Computed values

amorphous In-Zn oxide (In:Zn = 1:2), O atom (bonded to 3 Zn at 1.89 to 1.91 Å), defect-free, quenched sample 2 by r²SCAN (remark: such values missed their lab check; a learned potential made the glass) => electric quadrupole coupling constant C_Q of the O-17 nucleus 3.92 MHz, EFG asymmetry parameter η 0.38
oxidative addition reaction RhCl(PF3) + H2O → RhH(OH)Cl(PF3) in the gas phase by ωB97M-V//ωB97X-D3(BJ) (remark: this method missed its lab check on activation energies) => enthalpy of activation at 298 K (triplet pathway, from separated reactants) 142.6 kJ/mol
β-Ga2O3, nickel-for-gallium substitution, lowest formation energy configuration for each q by r²SCAN (remark: not checked against measurements) => trap level Et − Ev (0/−1) 1.41 eV, pressure coefficient of ε(0/-1) − EV 29 meV/GPa, pressure coefficient of the (0/-1) transition level relative to the conduction band, as depth below the CBM 16 meV/GPa
CpH adsorbed on Mo/N-terminated β-Mo2N(001) by rev-vdW-DF2 => shortest C-Mo distance (adsorbate C, surface Mo) 2.22 Å, shortest H-Mo distance (adsorbate H, surface Mo) 2.11 Å, adsorbate C–H bond length 1.14 Å, longest C–C bond in the adsorbed species 1.53 Å
adsorbed CHCCH on the Si-terminated (011) facet of IrSi (axes chosen so that b < a < c) by rev-vdW-DF2 => shortest C-Si distance (adsorbate C, surface Si) 1.91 Å, shortest C-Ir distance (adsorbate C, surface Ir) 2.10 Å, adsorbate C–H bond length 1.10 Å, longest C–C bond in the adsorbed species 1.48 Å
model W native-oxide surface (amorphous WO3, 4.1 OH sites/nm²) with respect to amorphous HfO2 (6.7 OH sites/nm²), initial uptake of MoO2Cl2 after the inhibitor acetylacetone (enol) (100 Pa; a layer with a one-molecule gap in each cell wherever it stays), precursor partial pressure 10 Pa by transition-state theory on optB88-vdW//r2SCAN+rVV10 (no better than guessing on published processes) (remark: r2SCAN+rVV10 missed its lab check on sticking probabilities; first steps on ideal surfaces, not a film's selectivity; one patch of a glass that a learned potential made; the limits are for a further step that takes 1 s or no time; this approach missed its lab check on selectivity; uptake on HfO2 is rough; uptake on oxidised W is rough) => lower limit of the base-10 logarithm of the rate of uptake on oxidised W relative to that on HfO2 at 250 °C -2.4, upper end of the estimated range of log10 of the oxidized W to HfO2 uptake rate ratio at 250 °C -0.6
Ir(EtCp)(cod) adsorbed on Ir(111) precovered with 0.6 (EtCp) per nm², 1.61 nm² cell, cod: 1,5-cyclooctadiene by RPBE//rev-vdW-DF2 (remark: the same calculation in rev-vdW-DF2 missed its lab check on clean surfaces; it binds differently on the clean surface) => change in adsorption energy relative to the clean surface (positive = weaker binding) 0.45 eV
second transition state in the aqueous cleavage of the Ge-Si bond of Ge(OSiH3)3-SiH3 (a cluster model of SiGe under its native oxide) by OH⁻, 3 further explicit waters, etchant at 1 mol/L, associative path; at this point: Ge-Si breaks by B3LYP-D4/C-PCM => internuclear distance of the scissile Ge–Si bond to the leaving group 3.478 Å, magnitude of the imaginary frequency ν‡ 109 1/cm
Al2Mg (I41/amd, no. 141) by PBEsol => cell length a 4.1569 Å, c-axis lattice parameter 24.9605 Å
amorphous In-Ga-Zn-O (In:Ga:Zn = 3:2:1), In atom (neighbours O at 2.08, 2.09, 2.13, 2.33 and 2.49 Å; nearest metal In at 3.18 Å; 2.14 Å from the defect) with the most spin in its sphere at an O vacancy (charge +1; the missing O was bonded to 3 In; nearest metals In at 2.1 Å, In at 2.4 Å, In at 3.2 Å, In at 3.3 Å and Ga at 3.5 Å) by r²SCAN (remark: a learned potential made the glass; it may ionize in a larger cell; this form is never the stable one in HSE06) => site-projected s spin magnetisation (PAW sphere) 0.070 electrons, atomic p spin population (PAW sphere) 0.039 electrons, spin-up minus spin-down d occupation in the atom's PAW sphere 0.002 electrons
clean GaAs(001)-β2(2×4), reaction GaCl3(g) → GaCl2* + Cl* (dissociative adsorption; GaCl2 goes to the Ga atom and Cl to the As atom) at a threefold atom at the trench's edge and the dimer atom that it bears (bare Ga and bare As), 2.55 nm² supercell by r2SCAN+rVV10 => zero-point vibrational contribution to the activation energy out of the adsorbed precursor state -0.03 eV, zero-point vibrational energy (ZPVE) correction to the TS energy, relative to the separated reactants -0.01 eV, change in the pre-reaction adsorption energy on including ZPE 0.02 eV
initially bare monoclinic ZrO2(-111), after adsorbing 1.5 HF per nm², 1.33 nm² cell by r2SCAN+rVV10 => q_O from Bader analysis before modification, averaged over surface O that will bond to 1 added H -1.21 e, post-modification mean Bader charge of surface O bound to 1 added H -1.28 e, average initial length of the O–Zr back bonds left unbroken by the modification, for surface O atoms that bond to 1 added H 1.979 Å, mean bond distance from surface O carrying 1 added H to its back-bonded Zr neighbours, intact bonds, after modification 2.193 Å